{"compound": "BaMn2Pb2", "space_group": "I4/mmm, tetragonal", "method": "HSEsol", "density of states within about 0.2 eV of the Fermi level [states/eV per atom]": 0.171, "largest spin moment on one atom [μB]": 4.386}
{"compound": "TiSnO4", "space_group": "I-4m2, tetragonal", "method": "r2SCAN", "volume [Å³ per atom]": 12.7}
{"compound": "Bi2Sb4SeTe8", "space_group": "P3m1, trigonal", "method": "r²SCAN+D3(BJ)", "electron effective mass [electron masses]": 0.29}
{"compound": "CoRu2Au", "space_group": "P4/mmm, tetragonal", "method": "PBEsol", "density of states within about 0.2 eV of the Fermi level [states/eV per atom]": 1.345, "mean Fermi velocity [10⁵ m/s]": 3.036, "spin polarisation near the Fermi level [%]": -17.86, "largest spin moment on one atom [μB]": 0.855, "magnetocrystalline anisotropy per volume (positive for an easy axis) [MJ/m³]": -0.318, "orbital moment of the most magnetic element [μB]": 0.025}
{"compound": "Pb4S3Te", "space_group": "C2/m, monoclinic", "system": "+0.75% [100] uniaxial strain", "method": "HSE06", "lattice constant a [Å]": 14.45, "lattice constant b [Å]": 4.298, "lattice constant c [Å]": 7.444, "density [g/cm³]": 7.676, "mean distance to the nearest neighbour [Å]": 3.013, "shortest distance from Te to its first shell of neighbours [Å]": 3.154}
{"compound": "NbPt4Se8Te2", "space_group": "P3m1, trigonal", "method": "r²SCAN+D3(BJ)", "elastic constant C33 [GPa]": 25.77, "elastic constant C44 [GPa]": 19.52, "Poisson's ratio (Hill average)": 0.241}
{"compound": "WCo2Zn", "space_group": "P4/mmm, tetragonal", "method": "r²SCAN-L", "density of states within about 0.2 eV of the Fermi level [states/eV per atom]": 0.703, "mean Fermi velocity [10⁵ m/s]": 4.108}
{"compound": "CrHfF6", "space_group": "I4/mmm, tetragonal", "system": "ferromagnetic configuration", "method": "PBEsol", "largest spin moment on one atom [μB]": 3.692}